HSE06 gives a nitrogen vacancy defect in K$_{3}$P$_{6}$N$_{11}$ (P4$_{1}$32) (Wyckoff position 12d at (0.12, 0.2, 0.45)) (remark: further charges may be stable) a donor level (+/0) above E$_{v}$ of 3.11 eV, a donor level (+/0) below E$_{c}$ of 2.28 eV, an acceptor level (0/-) above E$_{v}$ of 3.38 eV, an acceptor level (0/-) below E$_{c}$ of 2.01 eV, a double acceptor level (-/2-) above E$_{v}$ of 4.54 eV and a double acceptor level (-/2-) below E$_{c}$ of 0.85 eV.
HSE06 gives an interstitial lithium atom in AuOF (R$\bar{3}$) (remark: further charges may be stable) a donor level (+/0) above E$_{v}$ of 2.48 eV and a donor level (+/0) below E$_{c}$ of 0.74 eV.